Computed values

interstitial O at the asymmetric 53° grain boundary (12 -10 -2 3)/(-4 -6 10 13) in hcp Ru, site ranked 12 of 161 from the most stable by a learned potential, 0.77 solute atoms per nm² | RPBE (remark: not checked against measurements; it moved off that site as it relaxed) | segregation energy, E_seg = E(segregated) − E(most stable site in bulk Ru) -2.37 eV